compound & case & theory & remark & shortest bond from adsorbate N to surface Rh [Å] \\
\hline
Sn(NMe2)4 adsorbed on bare Rh(111) & coverage 1.01 per nm², intact & vdW-DF2 & partly dissociated, with a bond stretched by over 18%; at best metastable, as a reacted form is lower in r2SCAN+rVV10 & 2.14 \\